Within SCAN, Al<sub>2</sub>CuAsSe<sub>2</sub> (space group No. 119) is found to have a calculated bandgap of 1.11 eV. the CoZrSi(010) surface (space group No. 11) (5.7 Å film) was studied in HSE06 hybrid DFT (remark: doubtful: it includes the strain energy of another functional's geometry), where its surface formation energy equals 2.62 J m-2. SbAs (space group Imm2) was studied in RPA@r²SCAN, where its enthalpy of mixing ΔH<sub>mix</sub> with respect to pure Imma antimony and Imma arsenic equals -6.355 meV/atom. the TlBa<sub>2</sub>PCl<sub>2</sub>(11-20) surface (space group No. 187) (4.4 Å film) was studied in DFT-LDA, where its conduction band minimum below the vacuum level equals 2.76 eV. A freestanding sheet of germanium monophosphide (space group No. 164) (1 layer) was studied in r²SCAN+D3(BJ), where its VBM depth below vacuum equals 6.00 eV. Within rVV10, TiSnPtSe6 (space group P312) is found to have a lowest optical phonon frequency at Γ (imaginary shown as negative) of -65.69 cm⁻¹. The (110) surface of OsRuP4 (space group P2/m) (7.5 Å film) was studied in DFT (PBEsol), where its surface formation energy equals 1.81 J m-2. Within N12, the (110) surface of W3GeSi5 (space group I4mm) (9.1 Å film) is found to have a density of states N(E) averaged over approximately E<sub>F</sub> ± 0.2 eV of 0.498 states/eV per atom. MoV<sub>2</sub>HfO<sub>10</sub> (space group No. 31) was studied in HSE06 hybrid DFT, where its calculated largest E<sub>g</sub> near the Fermi energy equals 3.498 eV and its calculated ε(lowest unoccupied) − ε(highest occupied) equals 3.498 eV. Within HISS, the AuPdSrSi<sub>2</sub>(100) surface (space group No. 119) (6.5 Å film) is found to have a density of states N(E) averaged over approximately E<sub>F</sub> ± 0.2 eV of 0.453 states/eV per atom. Within r2SCAN meta-GGA, PdCo<sub>5</sub>Fe<sub>6</sub> (space group No. 164) is found to have a density of states N(E) averaged over approximately E<sub>F</sub> ± 0.4 eV of 0.583 states/eV per atom, a degree of spin polarisation around E<sub>F</sub> of -53.56 % and a maximum site-projected spin moment of 3.162 Bohr magnetons. A film, in (110) orientation, of ZnIrScY (about 10 Å thick, with Hf for the outermost Sc) was studied in DFT (PBEsol), where its average distance from each atom to its closest neighbor equals 2.703 Å, its distance between the outermost atomic planes equals 7.956 Å and its substituent–host nearest-neighbor distance in the film equals 2.601 Å. Hg2Zn3S4Se (space group Cm) was studied in Stillinger-Weber (force field) (remark: without LO-TO splitting), where its maximum zone-center phonon frequency (no LO-TO splitting) equals 444 cm⁻¹. Sc5ZrN6 (space group C2/m) was studied in DFT (PBEsol), where its density of states N(E) averaged over approximately E<sub>F</sub> ± 0.4 eV equals 0.124 states/eV per atom, its polycrystalline shear modulus in the Voigt-Reuss-Hill approximation equals 172.1 GPa, its E<sub>VRH</sub> equals 410.6 GPa, its VRH Poisson's ratio equals 0.193, its longitudinal sound velocity v<sub>l</sub> (polycrystalline) equals 9.580 km s⁻¹ and its shear sound speed (polycrystalline) equals 5.907 km s⁻¹. Within EAM (force field), the Cu<sub>2</sub>PtFe(100) surface (space group No. 119) (7.4 Å film) is found to have a surface formation energy of 2.14 J m-2. the Sn<sub>4</sub>AuSb(001) surface (space group No. 15) (8.8 Å film) was studied in DFT (PBEsol), where its calculated bandgap equals 0.00 eV. The (001) surface of Pu2Pt (space group Pnma) (18.4 Å film) was studied in DFT-LDA, where its work function φ equals 3.31 eV. Within MACE-MPA-0 (machine-learned potential), a neutral Pt vacancy (next to 5 Ni and 7 Pt) in Pt7Ni5 (space group P2/m) (24-atom cell, Pt-rich) is found to have a defect formation energy of 1.35 eV. the KCNS(010) surface (space group No. 57) (9.9 Å film) was studied in DFT-LDA, where its conduction band minimum below the vacuum level equals 2.07 eV. A Zr dopant on a Hf site (Zr<sub>Hf</sub>) in Mn<sub>4</sub>VHf (space group No. 216) (1 in 4) was studied in TM (remark: doubtful), where its density of states N(E) averaged over approximately E<sub>F</sub> ± 0.4 eV equals 1.298 states/eV per atom, its degree of spin polarisation around E<sub>F</sub> equals 13.48 %, its net magnetic moment of the simulation cell (spin only) equals 10.99 Bohr magnetons and its maximum site-projected spin moment equals 0.887 Bohr magnetons. Within SG4, a neutral vacant Hf site (Va<sub>Hf</sub>) in SnZr<sub>2</sub>HfSe<sub>8</sub> (space group No. 164) (48-atom cell, from the pure elements) (remark: doubtful: it includes the strain energy of another functional's geometry) is found to have a defect formation energy of 6.03 eV. the GaIn<sub>5</sub>As<sub>2</sub>Sb<sub>4</sub>(100) surface (space group No. 5) (13.4 Å film) was studied in PET-MAD-S 1.6+D3(BJ) (machine-learned potential), where its surface formation energy equals 0.57 J m-2. Within r2SCAN meta-GGA, a neutral vacant N site (Va<sub>N</sub>) in AgCa<sub>2</sub>N (space group No. 63) (32-atom cell) is found to have an average nearest-neighbor outward relaxation at the defect site of 0.194 Å and a largest host-atom relaxation distance of 0.456 Å. An Y dopant on a Sc site (Y<sub>Sc</sub>) in InScMgCa (space group No. 216) (1 in 8) was studied in SOGGA, where its density of states N(E) averaged over approximately E<sub>F</sub> ± 0.4 eV equals 0.690 states/eV per atom.